Computed values

orthorhombic CrVO4 in No. 31, gap: HSE06, wavelength: 193, thickness: 500
functional: r2SCAN+U
calculated Kane energy parameter of the lowest vertical band-to-band transition: 0.00 eV

CuBe7Al in I41md
functional: DFT (r2SCAN)
density: 3.13 g cm⁻³
formation energy with respect to competing phases: 32 meV/atom
cohesive energy: 3.82 eV atom⁻¹
electronic density of states at the Fermi level N(E_F): 0.11 per eV per atom